First-principles data

tetragonal SrMg2Ag4 in #139, (100) facet, film 14.3 angstroms in thickness by BLYP → density of states within about 0.2 eV of the Fermi energy 0.445 states/eV per atom
hexagonal La6AlTe2 in #189 by PET-MAD-S 1.6 (machine-learned potential) (remark: without LO-TO splitting) → maximum zone-center phonon frequency (no LO-TO splitting) 258 cm^-1